DFT results

With rev-vdW-DF2//r²SCAN+rVV10, we obtain for the reaction Sc* + 3 F* + 3 Hacnac(g) → Sc vacancy + Sc(acnac)3(g) + 3 HF(g) (acnac = 4-iminopent-2-en-2-olate) at a top Sc atom (originally bonded to 5 F) on ScF3(100) at its fivefold site (surface unit cell of 1.62 nm²) (remark: r2SCAN+rVV10 missed its lab check on which materials etch; includes a rearrangement of the surface; the vacancy's form may be peculiar to r2SCAN+rVV10) an overall reaction energy per atom removed of 4.96 eV.
With HSE06-D3(BJ)//r²SCAN+rVV10, we obtain for the reaction Hf* + 4 F* + 3 Hacnac(g) → Hf vacancy + HfF(acnac)3(g) + 3 HF(g) (acnac = 4-iminopent-2-en-2-olate) at a top Hf atom (originally bonded to 6 F; already out on the surface, 6.3 Å from its lattice site) on fluorinated monoclinic HfO2(-111), with 18.3 F per nm² (in a rebuilt form of the surface, 1.31 nm² cell) (remark: r2SCAN+rVV10 missed its lab check on which materials etch; the surface has many rebuilt forms, and lower ones may exist; the surface is metastable, as it has a lower form) an overall reaction energy per atom removed of 2.72 eV.
Calculations on the reaction Al* + 3 F* + CF3COOH(g) → Al vacancy + AlF2(CF3COO)(g) + HF(g) at a top Al atom (originally bonded to 6 F) on sixfold-coordinated site on the α-AlF3 (01-12) surface (surface unit cell of 1.92 nm²) with RPBE//r²SCAN+rVV10 (remark: r2SCAN+rVV10 missed its lab check on which materials etch) yield an overall reaction energy per atom removed of 3.24 eV.
With rev-vdW-DF2//r²SCAN+rVV10, we obtain for the etch reaction SnF4(s) + 2 CO(g) → SnF4(CO)2(g) of bulk crystalline SnF4 in I4/mmm (remark: only r2SCAN+rVV10 has a lab check's verdict) an overall reaction energy per atom removed of 1.03 eV.
With rev-vdW-DF2//r²SCAN+rVV10, we obtain for the etch reaction InF3(s) + DME(g) → InF3(DME)(g) (DME = 1,2-dimethoxyethane) of bulk crystalline InF3 in R-3c (remark: only r2SCAN+rVV10 has a lab check's verdict) an overall reaction energy per atom removed of 1.46 eV.
Calculations on the reaction Ga* + 3 F* + 2 Zn(C2H5)2(g) → Ga vacancy + GaF(C2H5)2(g) + 2 ZnF(C2H5)(g) at a top Ga atom (originally bonded to 5 F) on GaF3(01-12) at its fivefold site (2.01 nm² cell) with r²SCAN+rVV10 (remark: this method missed its lab check on which materials etch) yield an overall reaction energy per atom removed of 3.87 eV.
With RPBE//r²SCAN+rVV10, we obtain for the reaction Ba* + 2 F* + SiCl4(g) → Ba vacancy + BaFCl(g) + SiFCl3(g) at a top Ba atom (originally bonded to 7 F) on BaF2(111) (surface unit cell of 1.48 nm²) (remark: r2SCAN+rVV10 missed its lab check on which materials etch) an overall reaction energy per atom removed of 3.62 eV.